- ordered Si0.5Ge0.5 (I-4m2, no. 119), +1% uniaxial strain along [110]: GFN1-xTB (tight binding) volume per atom 23.1 A^3/atom
- W2RhCo5 (Amm2): DFT (PBEsol) volume per atom 11.7 A^3/atom